* polar Pca2₁ phase of HfO₂ with 6.25 cat.% In and compensating vacancies on 1.56% of O sites, single-domain (001) epitaxial film at +2% in-plane biaxial strain, single Hf₃₀In₂O₆₃ SQS, 1 ∥ long axis, 3 ∥ polarization defined relative to the fluorite phase: r²SCAN+rVV10 (remark: not checked against measurements) C44 86 GPa, C55 71 GPa, C66 104 GPa
* gas-phase reaction SiH3CH3 → SiHCH3 + H2: ωB97M-V//PBE0-D3(BJ) (remark: this method missed its lab check on main-group barriers) ΔH‡ at 298 K for one step 253.5 kJ mol⁻¹
* Lu2Pt (Pnma), r2SCAN structure, axes b < a < c: LAK resistivity–mean free path product for transport along a, constant-λ approximation 42.1 ×10⁻¹⁶ Ω m², b-axis ρ₀λ figure of merit in the constant-mean-free-path approximation 16.1 ×10⁻¹⁶ Ω m², ρλ along the c axis at constant λ 22.3 ×10⁻¹⁶ Ω m², ρ_0λ from the directionally averaged conductivity in the constant-mean-free-path approximation 23.0 ×10⁻¹⁶ Ω m²
* clean Ru(0001) surface, reaction HfCpCl3 → Hf(C5H5)Cl2* + Cl* (HfCpCl3 = trichloro(cyclopentadienyl)hafnium) at a full inhibitor layer of acetic acid (bound by AcOH → C2H3O2* + ½ H2; 7.6 per nm²), less one molecule per cell,, 1.57 nm² supercell, gas pressure 10 Pa: transition-state theory on r²SCAN+rVV10 (remark: not checked against measurements; from a constrained structure, not a true saddle; the inhibitors move aside, over an unknown barrier; with estimated vibrations) log₁₀ of the Arrhenius prefactor for the surface reaction starting from the adsorbed state, in s⁻¹, at 250 °C 11.8, log k (base 10, k in s⁻¹) for the surface reaction from the adsorbed state at 250 °C -14.1
* LuPtIn (P-62m), r2SCAN structure: r²SCAN + spin-orbit coupling + Boltzmann transport with a constant mean free path (remark: the same calculation in r2SCAN missed its lab check; so anisotropic that a polycrystal's value can lie far from the mean) Hall carrier concentration n_H at 295 K (from the magnitude of the mean R_H) 2.01 ×10²² cm⁻³, ratio of Hall mobility to mean free path (in nm) at 295 K 1.78 cm²/Vs
* InGaZnO₄ quenched into the amorphous state at 270 K ps⁻¹, O atom (bonded to 3 In and 1 Zn; 3.33 Å from the defect) at an O vacancy holding one H (charge -1; as H on metal; the missing O was bonded to 2 In and 2 Ga; nearest metals Ga at 1.8 Å, Ga at 2.3 Å, In at 2.5 Å, Zn at 3.4 Å and In at 3.5 Å): HSE06 on r²SCAN geometries (remark: such values missed their lab check; a learned potential made the glass; the structure isn't a minimum in HSE06; it may ionize in a larger cell; metals trap two of the electrons, and in HSE06 such forms are almost never as stable as charge +1; includes a lasting rearrangement of the glass) nuclear quadrupole coupling constant C_Q of ¹⁷O -1.68 MHz
* 4-layer stack of H-MoTe2 in AbA CaC AcA CaC stacking, bottom-up stacking notation, uppercase anions: rev-vdW-DF2 (remark: not checked against measurements) a (fixed at the monolayer value) 3.523 Å, areal binding energy per interlayer interface 23.63 meV Å⁻², change in electrostatic potential from the bottom vacuum to the top vacuum 57.8 mV, vertical electric polarisation P_2D (upwards taken as positive) 0.512 pC/m
* hydroxylated monoclinic ZrO₂ (1̄11) surface with a bridging OH density of 4.5 nm⁻², MoOF4 adsorbed, supercell area of 1.33 nm²: r²SCAN+rVV10 (remark: not checked against measurements; includes a rearrangement of the surface) molecular ΔE_ads (negative for binding) -3.10 eV
* amorphous Ga2O3, O atom (bonded to 3 Ga at 1.85 to 1.99 Å) (the lower in coupling of 2 such), defect-free, quenched sample 3: r²SCAN with semicore states (remark: such values missed their lab check; a learned potential made the glass; the sign means little, as η is near 1) nuclear quadrupole coupling constant C_Q of ¹⁷O -4.89 MHz
* an O vacancy near the interface of Al2O3 on Al0.25Ga0.75N(0001), 0.8 Å into the amorphous Al2O3 from interface 1, the Ga face, (0001), of Al0.25Ga0.75N against Al2O3: TASK (remark: one site in one model; a metastable level in HSE06; the same calculation in HSE06 missed its lab check) Fermi level position above the Al₀.₂₅Ga₀.₇₅N VBM where the stable charge state changes between +1 and 0 1.80 eV
* clean W(110) surface, reaction Mo(NMe2)4 → C8H23MoN4* + H* (by C-H scission; Mo(NMe2)4 = tetrakis(dimethylamido)molybdenum) at a full inhibitor layer of bis(dimethylamino)dimethylsilane (bound by SiMe2(NMe2)2 → SiC4H12N* + C2H6N*; 1.3 per nm²), supercell area of 1.48 nm²: r²SCAN+rVV10 partial charge of the reacting W atom at the transition state from Bader analysis 0.13 e, partial charge of the reacting C atom at the transition state from Bader analysis 0.35 e, partial charge of the reacting H atom at the transition state from Bader analysis -0.32 e
* gas-phase reaction e + NiOBr → NiBr + O⁺ + 2e: B2GP-PLYP-D3(BJ)//ωB97X-D3(BJ) (remark: not checked against measurements; the double hybrid and the other functionals disagree) thermochemical threshold at 0 K 16.15 eV
* gaseous MoCpBr2⁺, cation of: dibromo(cyclopentadienyl)molybdenum: ωB97M-V//ωB97X-D3(BJ) ground state multiplicity M 3
* dissociation of gaseous CHF₂Cl⁺ into CHFCl and F⁺: ωB97M-V//ωB97X-D3(BJ) (remark: not checked against measurements; may be wrong, to judge by measurements) ΔE_diss(0 K) 10.63 eV
* gas-phase ion-pair formation e⁻ + Si(OMe)3(OtBu) → Si(OMe)3⁺ + OtBu⁻ + e⁻: PBE0-D3(BJ)//ωB97X-D3(BJ) (remark: not checked against measurements) thermochemical threshold at 0 K 9.64 eV
* reaction H₂O + GeF₃(GeH₃) → GeH₄ + GeF₃(OH) in aqueous solution, in pure water, 1 M undissociated molecules, continuum solvation only: ωB97M-V/SMD//B3LYP-D4 (remark: checked against only a few measurements) ΔG at 25 °C 29.9 kJ mol⁻¹, electronic energy of reaction 48.5 kJ mol⁻¹